Simulation summary

| Formula | Space group | System | Functional | Remark | Electron affinity (EA) [eV] |
|---|---|---|---|---|---|
| ordered InAs₀.₅Sb₀.₅ | P3m1, no. 156 | (112̄0) facet, slab thickness = 9.0 Å | DFT (PBE) | - | 4.00 |
| InAl₂GaAs₃Sb | Cm, no. 8 | (010) facet, slab thickness = 4.2 Å | DFT (PBEsol) | - | 3.73 |
| In6Se3Te2S | Cm | sheet, 2 layers | PBE+D3(BJ) | doubtful | 4.27 |
| monoclinic GaAlO3 | C2/m | (001) surface, 16.7 Å film | HSE06@PBE | - | 4.28 |
| gallium arsenide (GaAs) | - | (110)-oriented slab, thickness of about 10 Å, with substitution of the outermost As by P | DFT (PBEsol) | - | 4.41 |
| Al2AsSb | R3m | (11-20) surface, 10.5 Å film | HSE06 hybrid DFT | - | 4.34 |
| Al₂AsBi | P3m1, no. 156 | (112̄0) facet, slab thickness = 8.5 Å | DFT (PBEsol) | - | 3.80 |
| Hf2ZrS3Se3 | - | sheet | HSE06 hybrid DFT | - | 4.86 |